Simulation summary

Q: What does LAK on r²SCAN geometries give for an O atom (bonded to 3 In; 2.78 Å from the defect) at an O vacancy with one H 2.0 Å away (charge -1; as H on metal; the missing O was bonded to 3 In and 1 Ga; the metals nearest to the vacant site are Ga at 1.8 Å, In at 1.8 Å, In at 2.2 Å, In at 2.4 Å and Ga at 3.8 Å) in amorphous In-Ga-Zn-O (In:Ga:Zn = 3:2:1) (remark: such values missed their lab check; a learned potential made the glass; it may ionize in a larger cell; metals trap two of the electrons, and in HSE06 such forms are almost never as stable as charge +1)?
A: The ¹⁷O quadrupole coupling C_Q (eQV_zz/h) is 5.12 MHz.

Task: estimate the harmonic transition-state theory on r²SCAN+rVV10//rev-vdW-DF2 result for AlH3(N(CH3)3)(a) → AlH3(a) + N(CH3)3(a) over Mo (110) at a Cl precoverage of 8.0 per nm² (1.12 nm² cell) (remark: the same calculation in rev-vdW-DF2 missed its lab check on clean surfaces' barriers; the layer rearranges into a higher form than its reference, and a lower one may exist; it may split as it lands; the barrier may be too high, as the path starts above the reactants' lowest state; only an estimate, as no saddle converged; may be too fast, as any rise to the separated fragments isn't counted).
Answer: decadic logarithm of the forward rate coefficient in s⁻¹ at 200 °C -9.5, decadic logarithm of the forward rate coefficient in s⁻¹ at 300 °C -5.3 and decadic logarithm of the forward rate coefficient in s⁻¹ at 400 °C -2.3

Task: estimate the r²SCAN+rVV10 result for a gain peak (mostly the O-H stretch of hydrogen-bonded OH bonded to Si) in the infrared difference spectrum (after less before, reacting groups only, field normal to the surface, 20 cm-1 line width) of the step O-H* + HfCl4 → O-HfCl3* + HCl on alpha-quartz SiO2(10-10) carrying 7.6 vicinal silanols per square nanometre (1.3 nm² cell) (remark: such values missed their lab check in r2SCAN+rVV10; the product may have lower forms).
Answer: harmonic frequency 3477 cm^-1

Q: What does LAK on r²SCAN geometries give for a Ga atom (bonded to 5 O; 2.90 Å from the defect) at an O vacancy holding two H (charge +2; as one H on metal and a hydroxyl; the missing O was bonded to 3 Ga; nearest metals Ga at 1.6 Å, Ga at 2.6 Å, Ga at 3.0 Å, Ga at 3.3 Å and Ga at 3.3 Å) in a-Ga-Zn-O (cation ratio Ga:Zn = 5:1) (remark: such values missed their lab check; a learned potential made the glass)?
A: The ⁷¹Ga quadrupolar coupling constant C_Q is -17.4 MHz.

Q: What does DFT (r2SCAN) give for Ga2O3 [R-3c, no. 167] (corundum-type structure, in tension along [2-1-10], other stresses relaxed)?
A: The small-strain Young's modulus is 301 GPa.

Task: estimate the DFT (PBEsol) result for B diffusing along the Σ7 (321) grain boundary with symmetric tilt about [-111] in face-centred cubic Ir (remark: the same calculation in r2SCAN missed its lab check).
Answer: segregation energy, E_seg, with respect to the most stable bulk site in Ir (negative for attraction) -1.86 eV

Q: What does DFT (r2SCAN) give for an O atom (bonded to 3 In and 1 Ga; 3.11 Å from the defect) at interstitial H (charge -1; as H on metal; nearest metals In at 2.0 Å, In at 2.0 Å, Ga at 3.0 Å, Ga at 3.2 Å and In at 3.5 Å) in a-In-Ga-O (cation ratio In:Ga = 2:1) (remark: not checked against measurements; a learned potential made the glass; usually not the lowest form at this charge; includes a lasting rearrangement of the glass; without the cell's charged background, about 0.2 eV higher per unit of positive charge; with the core hole its sign may differ)?
A: The initial-state O 1s core-level binding energy shift relative to the O average in the defect-free film is -0.17 eV and the initial-state contribution to the O 1s binding energy shift, referenced to the same atom with no defect present is -0.06 eV.

Task: estimate the r²SCAN+rVV10 result for the reaction AlCl3(NMe3)2* + 3 H* (on O) → Al vacancy holding 3 H + AlCl3(NMe3)2(g) at a top Al atom (originally bonded to 3 O) on bare alpha-Al2O3(0001) (1.37 nm² cell) (remark: not checked against measurements; a state may be metastable).
Answer: desorption energy of the volatile etch product 1.89 eV

Q: What does RPBE + defect scattering theory give for a N_i-Vac_Al pair in CuAl [C2/m, no. 12] (vacancy on the 4i Al site whose nearest neighbor is Cu at 2.50 Å, cell with β = 125°) (remark: not checked against measurements; only metastable, as the same atoms are lower as a pair)?
A: The direction-averaged residual resistivity per atomic percent in the dilute limit is 28.0 μΩ cm per at.%.

Q: What does DD-r²SCAN give for a Be_Ga-Vac_As pair in zinc blende GaAs (net spin 1 μB at charge -1 and 0 μB at charge -2) (remark: one charge is never the lowest (negative U); the pair isn't bound at some charges; one vibration describes it poorly; such barriers missed their lab check, and real ones can be far lower)?
A: The classical electron capture barrier at charge -1 from the configuration coordinate diagram is 0.06 eV and the Marcus activation energy for electron capture by the defect in charge state -1 is 0.02 eV.

Q: What does r²SCAN with half a core hole give for an O atom (neighbours In at 2.04 Å (which has 4 O), In at 2.13 Å (5 O), In at 2.16 Å (6 O)) in InGaZnO4 in a low-density amorphous state at 5.53 g/cm³ (defect-free, quenched sample 7, 1 eV broadening, energy scale calibrated to ZnO's measured peak) (remark: such values missed their lab check; a learned potential made the glass)?
A: The onset energy of the oxygen K-edge NEXAFS spectrum at the 0.25 Mb level is 530.55 eV, the centroid energy of the O K-edge absorption spectrum between 528 and 548 eV is 538.34 eV, the O K-edge XANES peak energy (peak 1 of 6) is 531.9 eV, the O K-edge absorption peak energy (2nd of 6 peaks) is 534.1 eV, the O K-edge XAS peak energy E_peak (3rd of 6) is 536.8 eV and the photon energy of the 4th of 6 absorption maxima at the oxygen K edge is 539.1 eV.

Q: What does DFT (r2SCAN) give for one I atom captured by the Ir monovacancy in IrSi [Pnma, no. 62] (remark: not checked against measurements; the lowest interstitial has a host atom off its site, which may take a high barrier to reach; the small cell strains the interstitial, raising its energy)?
A: The log₁₀ c_v for 50% I trapping at 100 °C (c_v in vacancies per host atom) is -28.0, the log₁₀ c_v for 50% I trapping at 400 °C (c_v in vacancies per host atom) is -15.5 and the log₁₀ c_v for 50% I trapping at 800 °C (c_v in vacancies per host atom) is -9.7.

Task: estimate the PBEsol ΔSCF on r²SCAN+rVV10 geometries result for a Cu atom (in C5H7CuO2; bonded to 2 O, and to 2 Si of the surface) of the adsorbed product of the step Si-H* + Cu(acac)2 → Si-Cu(acac)* + Hacac on Si(100)-(2×1) with two H atoms per dimer, one at each end (coverage 0.85 per nm²) (remark: not checked against measurements; the product may have lower forms; less sure for a transition metal in a compound).
Answer: core-level Cu 2p3/2 binding-energy shift (relative to Cu bonded to 2 O and 2 C in gaseous Cu(hfac)(vtms)) -2.29 eV

Q: What does hybrid DFT (HSE06) give for oxygen-vacancy–fluorine complex near the interface of an amorphous ZrO2 film on amorphous Al2O3 (0.1 Å into the amorphous Al2O3 from interface 1) (remark: one site in one model)?
A: The total spin magnetic moment (q = 0) is 1 μB, the shortest bond distance from the F atom, to a neighbouring Al, charge state 0 is 1.802 angstrom, the IAO charge on the fluorine atom (q = 0) is -0.52 e and the largest atomic Hirshfeld spin population, on Zr, charge state 0 is 0.39 μB.

Task: estimate the harmonic transition-state theory on r²SCAN+rVV10//rev-vdW-DF2 result for SiF2(ads) → SiF(ads) + F(ads) on the Pt(111) surface (remark: the same calculation in rev-vdW-DF2 missed its lab check on barriers).
Answer: decadic logarithm of the forward rate coefficient in s⁻¹ at 200 °C -4.7, decadic logarithm of the forward rate coefficient in s⁻¹ at 300 °C -1.7, decadic logarithm of the forward rate coefficient in s⁻¹ at 400 °C 0.4, log10 of the site-normalized backward rate constant in s⁻¹ at unit coverages, 300 °C 12.3 and log10 of the reaction probability per gas-surface collision at 300 °C 0.0

Task: estimate the r²SCAN+rVV10 result for zinc blende AlN with Be on 25% of the cation sites and Ti on 25% of the cation sites (stress-free, one quasi-random Al24Be12Ti12N48 cell).
Answer: Q_Bader(Al), mean 2.49 e, Q_Bader(Ti), mean 2.01 e, Q_Bader(Be), mean 1.73 e and Q_Bader(N), mean -2.18 e

Task: estimate the LAK on r²SCAN geometries result for an In atom (bonded to 5 O; to 6 O without the defect; 2.33 Å from the defect) at an O vacancy holding one H (charge -1; as H on metal; the missing O was bonded to 1 In, 1 Ga and 1 Zn; nearest metals Zn at 1.7 Å, Ga at 1.7 Å, In at 2.3 Å, In at 2.8 Å and Zn at 3.2 Å) in amorphous In-Ga-Zn oxide (In:Ga:Zn = 2:1:3) (remark: such values missed their lab check, which had only other elements; a learned potential made the glass; it may ionize in a larger cell; metals trap two of the electrons, and in HSE06 such forms are almost never as stable as charge +1).
Answer: ¹¹⁵In nuclear quadrupole coupling constant (C_Q) 198 MHz

Task: estimate the r²SCAN molecular dynamics result for the Al PKA in AlN [P63mc, no. 186] (wurtzite structure, bonded to 4 N, 192-atom cell at 0 K, kicked about 3° off [0001], 3° from pointing at a bonded neighbour, on a line that passes 0.1 Å from the N atom 1.9 Å ahead) (remark: not checked against measurements).
Answer: excess energy of the relaxed damaged cell over the undamaged cell following a recoil of 106 eV 18.89 eV

Q: What does DD-PBE0 on r²SCAN+rVV10 geometries give for the perovskite modification of LaLuO3 ((110) film at -2% biaxial strain, space group Pnma) (remark: not checked against measurements; 4f levels left out)?
A: The theoretical band gap is 6.93 eV.

Q: What does LAK with a full core hole on r²SCAN geometries give for an O atom (neighbours Zn at 2.02 Å (which has 4 O), Zn at 2.03 Å (4 O), In at 2.20 Å (5 O), In at 2.24 Å (6 O)) in amorphous In-Zn oxide (In:Zn = 1:3) (defect-free, quenched sample 6, 1 eV broadening, energy scale calibrated to ZnO's measured peak) (remark: not checked against measurements; a learned potential made the glass)?
A: The O K-edge XAS peak cross-section (1st of 4 peaks) is 0.97 Mb, the peak absorption cross section at the oxygen K edge (2nd peak out of 4) is 0.78 Mb, the O K-edge NEXAFS cross section at the 3rd of 4 maxima is 0.70 Mb and the absolute height of the 4th of 4 oxygen K-edge XAS peaks is 0.42 Mb.

Q: What does DD-RSH-CAM give for Ba on Sr's site in Aurivillius-phase SrBi2Ta2O9 [Cmc21] (remark: this charge state isn't settled)?
A: The r_min(Ba–O), charge state q = +2 is 2.58 angstrom, the displacement of Ba from the lattice site in charge state +2 is 0.08 angstrom, the r_min(Ba–O), charge state q = +1 is 2.64 angstrom, the displacement of Ba from the lattice site in charge state +1 is 0.05 angstrom, the r_min(Ba–O), charge state q = 0 is 2.62 angstrom and the displacement of Ba from the lattice site in charge state 0 is 0.02 angstrom.

Q: What does HSE06 ΔSCF on r²SCAN+rVV10 geometries give for a surface O atom (bonded to Zr, and to Zr of the adsorbate; 0.6 Å above the adsorbate-free surface's top heavy atom) beside the adsorbed product of the step O-H* + O-Zr(NMe2)3* → (O)2Zr(NMe2)2* + HNMe2 (earlier: Zr(NMe2)4 binds at O-H and loses NMe2 as HNMe2) on OH-terminated m-ZrO2(-111) (4.5 bridging OH nm⁻²) (coverage 0.75 per nm²) (remark: its lab check passed, but had no case like this; the product may have lower forms)?
A: The O 1s core ionization energy (relative to the vacuum level of the surface with no adsorbate, calibrated using one experimental peak) is 533.57 eV and the XPS chemical shift of O 1s from the substrate component is -1.07 eV.

Q: What does hybrid DFT (HSE06) give for a vacant O site near the interface of orthorhombic-phase HfO2(100) on amorphous Al2O3 (0.8 Å into the orthorhombic HfO2 from interface 1, at a site bonded to 1 Al + 2 Hf) (remark: one site in one model; this method missed its lab check)?
A: The vertical transition level ε_v(+1 → 0) above the orthorhombic HfO2 valence band maximum is 5.81 eV, the lattice relaxation energy following the vertical +1 → 0 transition is 1.16 eV, the vertical transition level ε_v(0 → +1) above the orthorhombic HfO2 valence band maximum is 3.28 eV, the lattice relaxation energy following the vertical 0 → +1 transition is 1.37 eV and the ΔQ (+1/0) is 4.2 amu^½ Å.

Q: What does HSE06 on r²SCAN geometries give for a Zn atom (neighbours O at 1.85, 1.87 and 1.96 Å; nearest metal Zn at 2.94 Å; 2.37 Å from the defect) at an O vacancy (charge +2; the missing O was bonded to 4 Zn; nearest metals Zn at 1.9 Å, Zn at 2.2 Å, Zn at 2.4 Å, Zn at 2.7 Å and Zn at 2.9 Å) in amorphous In-Ga-Zn oxide (In:Ga:Zn = 1:1:2) (remark: such values missed their lab check; a learned potential made the glass)?
A: The ⁶⁷Zn NMR quadrupolar coupling parameter C_Q is 52.5 MHz and the quadrupolar asymmetry parameter η_Q is 0.50.

Q: What does RPBE//rev-vdW-DF2 give for SiClI3* → SiI3* + Cl* on the Mo/Si-terminated (110) surface of tetragonal MoSi2?
A: The activation barrier relative to the adsorbed reactant is 0.48 eV and the TS energy vs. gas-phase reactant is -0.96 eV.

Task: estimate the HISS result for C on O's site with added H near the interface of amorphous SiO2 on amorphous InGaZnO4 (1.7 Å into the amorphous InGaZnO4 from interface 1) (remark: one site in one model; a metastable level in HSE06; the passivant doesn't stay bonded at the defect; includes a wider rearrangement of the stack; its depth differs with its charge; the same calculation in HSE06 missed its lab check).
Answer: (+1/0) charge transition level above the VBM of amorphous InGaZnO4 2.99 eV

Q: What does r²SCAN on HSE06 geometries give for F on O's site next to Sn on Hf's site in monoclinic HfO2 [P21/c] (charge 0, spin 1/2, on the O site with 3 Hf at a mean 2.08 Å, about C1 symmetry) (remark: this charge is never the stable one)?
A: The total fluorine spin population is 0.06 electrons, the total hafnium spin population is 0.07 electrons, the total oxygen spin population is 0.47 electrons and the total tin spin population is 0.41 electrons.

Task: estimate the RPBE on rescaled r²SCAN geometries result for a free-standing 1.06 nm thick (100) film of TiN [Fm-3m] (5 atomic layers, with 5.6 F atoms/nm² adsorbed in an ordered layer on the top face) (remark: this method missed its lab check on elements' work functions).
Answer: WF (avg. of top and bottom faces) 4.08 eV

Task: estimate the G0W0@ωB97X-D3(BJ)//ωB97X-D3(BJ) result for gaseous In(NH2)3 (name: triamidoindium) (remark: not checked against measurements).
Answer: electron binding energy of occupied level 8, numbered downward from the highest with degenerate levels taken together 26.1 eV

Task: estimate the HSE06 on r²SCAN geometries result for a Zn atom (bonded to 4 O; 3.00 Å from the defect) at an O vacancy (charge +2; the missing O was bonded to 2 In and 2 Zn; nearest metals In at 2.1 Å, Zn at 2.4 Å, In at 2.6 Å, Zn at 2.8 Å and Zn at 2.8 Å) in amorphous In-Ga-Zn-O (In:Ga:Zn = 5:1:3) (remark: such values missed their lab check; a learned potential made the glass; includes a lasting rearrangement of the glass).
Answer: ⁶⁷Zn NMR quadrupolar coupling parameter C_Q -21.7 MHz

Q: What does HSE06 ΔSCF on r²SCAN geometries give for a Ga atom (with a share of the trapped electrons; neighbours O at 1.96, 1.96 and 1.99 Å; nearest metal Zn at 2.32 Å; 2.84 Å from the defect) at interstitial H (charge -1; as a hydroxyl; nearest metals In at 2.6 Å, Ga at 2.8 Å, In at 2.9 Å, Ga at 3.0 Å and In at 3.1 Å) in amorphous In-Ga-Zn-O (In:Ga:Zn = 2:3:1) (remark: not checked against measurements; a learned potential made the glass; metals trap two of the electrons, and in HSE06 such forms are almost never as stable as charge +1; includes a lasting rearrangement of the glass; without the cell's charged background, about 0.2 eV higher per unit of positive charge)?
A: The core-electron binding energy shift ΔCEBE of Ga 2p from the Ga mean in the defect-free film is -0.62 eV.

Task: estimate the transition-state theory on RPBE with rev-vdW-DF2's prefactor result for a single Y atom adsorbed on the bare (001) surface of W2N in the tetragonal β-Mo2N structure (remark: the same calculation in r2SCAN+rVV10 missed its lab check on barriers; the surface is metastable, as it has a lower form).
Answer: k_hop per path along the easiest direction (T = 25 °C) 1.6 s⁻¹, k_hop per path along the easiest direction (T = 100 °C) 410 s⁻¹, k_hop per path along the easiest direction (T = 250 °C) 240000 s⁻¹ and k_hop per path along the easiest direction (T = 400 °C) 8.1e+06 s⁻¹